Calculated properties

gaseous Se(OH)(OMe) (name: hydroxo(methoxo)selenium) was studied in G0W0@ωB97X-D3(BJ)//ωB97X-D3(BJ) (remark: not checked against measurements), where its binding energy of occupied level 9 (counted from the highest, with levels of like energy grouped) equals 21.4 eV, its binding energy of occupied level 10 (counted from the highest, with levels of like energy grouped) equals 23.3 eV, its binding energy of occupied level 11 (counted from the highest, with levels of like energy grouped) equals 31.2 eV and its binding energy of occupied level 12 (counted from the highest, with levels of like energy grouped) equals 32.1 eV.